Computed values

Within MGGAC, ZrAuCuIn [#216] (remark: doubtful) is found to have an average electron speed at the Fermi level of 6.423 10⁵ m/s.
Within DFT (r2SCAN), Cu3Au-type PtCu3 (uniaxially strained by -3% along [110]) (remark: doubtful) is found to have an average electron speed at the Fermi level of 5.645 10⁵ m/s.
Within rev-vdW-DF2, AsCu3 [#221] (remark: doubtful) is found to have an average electron speed at the Fermi level of 9.109 10⁵ m/s.
Within DFT (PBEsol), CaZn2Ga [#166] (remark: doubtful) is found to have an average electron speed at the Fermi level of 6.881 10⁵ m/s.
Sr2PtZn [#160] was studied in hybrid DFT (HSE06) (remark: doubtful), where its average electron speed at the Fermi level equals 5.543 10⁵ m/s.
Ni2AuZn [#139] (biaxial ε_∥ = -0.75%, (001) plane) was studied in DFT (r2SCAN), where its average electron speed at the Fermi level equals 3.203 10⁵ m/s, its E(ε) − E(0) equals 0.438 meV per atom and its average in-plane stress (tensile positive) equals -0.632 GPa.
Within DFT (LDA), YBi [Pm-3m] (on the lattice of ScBi) (remark: doubtful) is found to have an average electron speed at the Fermi level of 3.684 10⁵ m/s.
Within TASK, CrHf2Pd [Fm-3m] (remark: doubtful) is found to have an average electron speed at the Fermi level of 3.222 10⁵ m/s.
lanthanum monobismuthide [#123] (4.5 GPa) was studied in SCAN (remark: doubtful), where its average electron speed at the Fermi level equals 3.967 10⁵ m/s.
PbSiC2 [Pmm2] (at 1.5 GPa) was studied in rev-vdW-DF2 (remark: doubtful), where its average electron speed at the Fermi level equals 7.226 10⁵ m/s.
TaZnGa2 [#123] (same cell size and shape as TaZnAl2) was studied in optB88-vdW (remark: doubtful), where its average electron speed at the Fermi level equals 6.059 10⁵ m/s.
Within HSE12s+SOC, GaSnBi2 [#225] (remark: doubtful) is found to have an average electron speed at the Fermi level of 9.351 10⁵ m/s.
CuSi [#194] was studied in hybrid DFT (HSE06), where its average electron speed at the Fermi level equals 8.694 10⁵ m/s.
L12 AuCu3 [Pm-3m] was studied in DFT (PBEsol) (remark: doubtful), where its average electron speed at the Fermi level equals 8.251 10⁵ m/s.
Within mBEEF, scandium monobismuthide [#221] (remark: doubtful) is found to have an average electron speed at the Fermi level of 3.173 10⁵ m/s.
Within DFT (r2SCAN), Ga2TeS [P4/mmm] (remark: doubtful) is found to have an average electron speed at the Fermi level of 9.319 10⁵ m/s.
AuPbBi [F-43m] was studied in DFT (PBEsol) (remark: doubtful: the k-mesh, or the interpolation on it, may be too coarse), where its average electron speed at the Fermi level equals 8.168 10⁵ m/s.
NiAs-type scandium monotelluride was studied in MS1 (remark: doubtful), where its average electron speed at the Fermi level equals 3.275 10⁵ m/s.
Within r2SCAN+SOC, ZrPo [#194] (uniaxially strained by +1% along [1-100]) (remark: doubtful) is found to have an average electron speed at the Fermi level of 3.489 10⁵ m/s.
AsSe [P63/mmc] (at 4.5 GPa) was studied in rev-vdW-DF2, where its average electron speed at the Fermi level equals 5.541 10⁵ m/s and its ΔH relative to Cmc21 equals 294.9 meV per atom.
Within DFT (LDA), CoPtNi2 [P4/mmm] (remark: doubtful) is found to have an average electron speed at the Fermi level of 2.470 10⁵ m/s.
Within SG4, BaSrRhGe [#160] (biaxial ε_∥ = -1%, (0001) plane) (remark: doubtful) is found to have an average electron speed at the Fermi level of 2.083 10⁵ m/s.
FeCoPtNi [#47] (biaxial ε_∥ = -1%, (001) plane) was studied in DFT (PBEsol) (remark: doubtful), where its average electron speed at the Fermi level equals 3.627 10⁵ m/s.
FeAu [#221] was studied in GAM (remark: not the ground state; doubtful), where its average electron speed at the Fermi level equals 2.512 10⁵ m/s.